{"compound": "a-InGaZnO4 (cooling rate 3 K/ps)", "system": "O atom (bonded to 1 In, 1 Ga and 1 Zn at 1.81 to 2.05 Å), defect-free, melt-quenched sample 3", "method": "DFT-r2SCAN", "remark": "such values missed their lab check; a learned potential made the glass", "¹⁷O C_Q [MHz]": 5.67, "electric field gradient asymmetry parameter": 0.19}